When GeC3Si6 [Cm] (+2% biaxial strain in the (001) plane) is calculated with PET-OMat-S (machine-learned potential), the energy relative to the unstrained cell is 8.231 meV/atom and the mean in-plane stress, positive in tension is 4.518 GPa.

We ran PBEsol on GaAl3O6 [R3] (+0.75% biaxial strain in the (11-20) plane) and found that its energy relative to the unstrained cell is 1.282 meV/atom and its mean in-plane stress, positive in tension is 3.408 GPa.

We ran PBEsol+D3(BJ) on ordered Ba0.5Sr0.5Au5 [P6/mmm] (+0.8% uniaxial strain along [0001]) (remark: doubtful: it includes the strain energy of another functional's geometry) and found that its energy relative to the unstrained cell is 1.617 meV/atom.

We ran PBEsol+D3 on CdS [P63/mmc] (+2% biaxial strain in the (11-20) plane) and found that its energy relative to the unstrained cell is 6.089 meV/atom and its mean in-plane stress, positive in tension is 2.426 GPa.

When ordered Hg0.5Zn0.5O [Cmmm] (+1.2% uniaxial strain along [100]) is calculated with MACE-MPA-0 (machine-learned potential), the energy relative to the unstrained cell is 0.460 meV/atom and the uniaxial stress, positive in tension is 0.773 GPa.

When TaPbSe2 [P-6m2] (-2% uniaxial strain along [11-20]) is calculated with PBE (remark: doubtful), the energy relative to the unstrained cell is 3.447 meV/atom.

We ran MACE-MPA-0 (machine-learned potential) on GeSi13 [R3m] (-2% uniaxial strain along [1-100]) and found that its energy relative to the unstrained cell is 3.278 meV/atom and its uniaxial stress, positive in tension is -2.551 GPa.

We ran GFN1-xTB (tight binding) on ordered Si0.5Ge0.5 [Pmma] (+1% biaxial strain in the (001) plane, other dimensions held) and found that its energy relative to the unstrained cell is 2.439 meV/atom and its mean in-plane stress, positive in tension is 1.647 GPa.

We ran rigid-ion Morse (force field) on clinopyroxene calcium magnesium metasilicate (+2% biaxial strain in the (001) plane) and found that its energy relative to the unstrained cell is 5.073 meV/atom and its mean in-plane stress, positive in tension is 3.391 GPa.

We ran PET-OMAD-S (machine-learned potential) on Mg2TiGeO6 [R3] (-2% biaxial strain in the (0001) plane) and found that its energy relative to the unstrained cell is 10.08 meV/atom and its mean in-plane stress, positive in tension is -8.314 GPa.

When In3GaO6 [R3] (+1.2% uniaxial strain along [0001]) is calculated with PET-MAD-S 1.6 (machine-learned potential), the energy relative to the unstrained cell is 1.032 meV/atom and the uniaxial stress, positive in tension is 2.311 GPa.

We ran PBE+D3(BJ) on BeZnSeTe [Pmm2] (+1.2% biaxial strain in the (100) plane) and found that its energy relative to the unstrained cell is 1.255 meV/atom and its mean in-plane stress, positive in tension is 0.807 GPa.

When PtCo2NiB4 [Pm] (-1% biaxial strain in the (100) plane) is calculated with PET-OMat-S (machine-learned potential), the energy relative to the unstrained cell is 1.925 meV/atom and the mean in-plane stress, positive in tension is -3.644 GPa.

When K2PdC2 [P-3m1] (-2.25% biaxial strain in the (10-10) plane) is calculated with r2SCAN, the energy relative to the unstrained cell is 12.68 meV/atom and the mean in-plane stress, positive in tension is -3.442 GPa.

We ran CHGNet 0.3.0 (machine-learned potential) on gamma′-TaCo3 (+1.5% biaxial strain in the (110) plane, other dimensions held) and found that its energy relative to the unstrained cell is 8.543 meV/atom and its mean in-plane stress, positive in tension is 6.778 GPa.

When ZnO (zinc oxide) (-2% uniaxial strain along [0001]) is calculated with PBE, the energy relative to the unstrained cell is 2.182 meV/atom and the uniaxial stress, positive in tension is -2.683 GPa.

We ran GFN1-xTB (tight binding) on ordered In0.5Ga0.5N [P-4m2] (-0.5% biaxial strain in the (001) plane) and found that its energy relative to the unstrained cell is 0.255 meV/atom and its mean in-plane stress, positive in tension is -0.566 GPa.

When BaTiO3 (barium titanate) [Amm2] (+0.75% uniaxial strain along [001]) is calculated with LDA, the energy relative to the unstrained cell is 0.491 meV/atom and the uniaxial stress, positive in tension is 1.693 GPa.

When Cu2InGaSe4 [I-4] (+3% biaxial strain in the (100) plane) is calculated with PBE, the energy relative to the unstrained cell is 7.796 meV/atom and the mean in-plane stress, positive in tension is 1.653 GPa.

We ran PBE on Li2GeWO6 [R-3] (+2.4% biaxial strain in the (10-10) plane) and found that its energy relative to the unstrained cell is 11.28 meV/atom and its mean in-plane stress, positive in tension is 7.996 GPa.

We ran r2SCAN on In6PAs5 [P3m1] (+2.4% biaxial strain in the (0001) plane, other dimensions held) and found that its energy relative to the unstrained cell is 13.38 meV/atom and its mean in-plane stress, positive in tension is 2.984 GPa.

When ordered Sc0.5Ga0.5N [R-3m] (+0.5% biaxial strain in the (0001) plane) is calculated with PBE, the energy relative to the unstrained cell is 0.728 meV/atom and the mean in-plane stress, positive in tension is 2.358 GPa.

We ran PBEsol on Si2CN4 [Aea2] (+2.4% biaxial strain in the (001) plane, other dimensions held) (remark: doubtful) and found that its energy relative to the unstrained cell is 19.66 meV/atom.

When HfGeSi2O8 [Imm2] (+1% biaxial strain in the (001) plane) is calculated with PET-MAD-S 1.6+D3(BJ) (machine-learned potential), the energy relative to the unstrained cell is 2.406 meV/atom and the mean in-plane stress, positive in tension is 4.057 GPa.

We ran MACE-MPA-0 (machine-learned potential) on RbAu (rubidium auride) [Pm-3m] (-3% biaxial strain in the (001) plane) and found that its energy relative to the unstrained cell is 4.916 meV/atom and its mean in-plane stress, positive in tension is -0.752 GPa.

We ran PET-OMAD-S (machine-learned potential) on GeSi7 [R3] (-1.5% biaxial strain in the (0001) plane) and found that its energy relative to the unstrained cell is 3.099 meV/atom and its mean in-plane stress, positive in tension is -1.908 GPa.

We ran rVV10 on WMo3Te8 [Imm2] (-2.4% biaxial strain in the (010) plane, other dimensions held) (remark: doubtful) and found that its energy relative to the unstrained cell is 14.62 meV/atom.

When Sn3Ge2Si [Cm] (-1.2% uniaxial strain along [100]) is calculated with PET-MAD-S 1.6 (machine-learned potential), the energy relative to the unstrained cell is 1.007 meV/atom and the uniaxial stress, positive in tension is -0.976 GPa.

We ran PBEsol on Ru3Rh2Al5 [P4/mmm] (+2% biaxial strain in the (100) plane, other dimensions held) and found that its energy relative to the unstrained cell is 15.65 meV/atom and its mean in-plane stress, positive in tension is 9.070 GPa.

When SnWO5 [Amm2] (-1% biaxial strain in the (010) plane) is calculated with PBEsol, the energy relative to the unstrained cell is 3.698 meV/atom and the mean in-plane stress, positive in tension is -4.315 GPa.

When hexagonal WSi2 [P6222] (+2% biaxial strain in the (11-20) plane, other dimensions held) is calculated with r2SCAN+rVV10, the energy relative to the unstrained cell is 19.48 meV/atom and the mean in-plane stress, positive in tension is 11.20 GPa.

We ran r2SCAN on Mg2Zn3O5 [Cm] (-2.4% biaxial strain in the (001) plane) and found that its energy relative to the unstrained cell is 6.670 meV/atom and its mean in-plane stress, positive in tension is -3.745 GPa.